First-principles data

compound, method, remark, static permittivity of the film along the normal
MgO(100) [Fm-3m] deposited on Ru(10-10) [P63/mmc], r2SCAN+rVV10, this method missed its lab check, 9.83
"a-SiO2 deposited on 4H-SiC(11-20), slab 3 of 3", r2SCAN+rVV10, not checked against measurements, 3.38
Al2O3(0001) [R-3c] deposited on ML WS2, r2SCAN+rVV10, this method missed its lab check, 11.3
ZrO2(001) [P42/nmc] deposited on MoO2(001) [P42/mnm], r2SCAN+rVV10, this method missed its lab check, 17.5
R3c LiTaO3(11-20) on Fm-3m TiN(100), r2SCAN+rVV10, it rests on a soft mode; this method missed its lab check, 52.5
"Al2O3(0001) [R-3c] deposited on Pt(111) [Fm-3m], which rearranged", r2SCAN+rVV10, this method missed its lab check, 11.3
BaZrO3(100) [Pm-3m] deposited on Ag(100) [Fm-3m], r2SCAN+rVV10, it rests on a soft mode; this method missed its lab check, 49.5
LaOF(001) [P4/nmm] deposited on TiN(100) [Fm-3m], r2SCAN+rVV10, this method missed its lab check, 10.7
ZrO2(110) [Pca21] deposited on Ag(110) [Fm-3m], r2SCAN+rVV10, this method missed its lab check, 24.4
Si3N4(10-10) [P31c] deposited on Nb(110) [Im-3m], r2SCAN+rVV10, this method missed its lab check, 7.84
Si2CN4(100) [Aea2] deposited on Ir(111) [Fm-3m], r2SCAN+rVV10, this method missed its lab check, 5.12
P63/mmc BN(0001) on I4/mmm WSi2(110), r2SCAN+rVV10, this method missed its lab check, 3.26
SrZrO3(010) [Pnma] deposited on Ag(100) [Fm-3m], r2SCAN+rVV10, it rests on a soft mode; this method missed its lab check, 34.4
Si3N4(0001) [P63/m] deposited on Ni(111) [Fm-3m], r2SCAN+rVV10, this method missed its lab check, 7.78
Mg(OH)2(0001) [P-3m1] deposited on Pd(111) [Fm-3m], r2SCAN+rVV10, this method missed its lab check, 4.20
SrF2(111) [Fm-3m] deposited on Ir(111) [Fm-3m], r2SCAN+rVV10, this method missed its lab check, 6.39